When B segregant at the Ti-terminated Cu(111)/TiN(111) coincidence interface (ground-state solute site, one solute per 0.66 nm² of interface, lattice-matched at 4:3 surface cells with a 30° twist, TiN strained by -2.4% and -2.4%) is calculated with r2SCAN (remark: an idealized interface, with no sites tried inside the TiN), the shortest B-Cu distance from the solute is 2.00 Å, the shortest B-Ti distance from the solute is 2.32 Å, the Bader charge of the B solute is -0.83 e, the Hirshfeld magnetic moment of the B solute is 0.00 μB and the Voronoi volume of the B solute is 9.3 Å³.